DFT results

When the (211) surface of MgAs2 (#98) (terminated by half a plane of As over MgAs, from the bulk band edges) is calculated with HSE, the ionization potential is 5.27 eV.
We ran r2SCAN+U on the (101) surface of Ba3VO5 (#140) (terminated by half a plane of O over O and Ba, from the bulk band edges) and found that its ionization potential is 2.56 eV.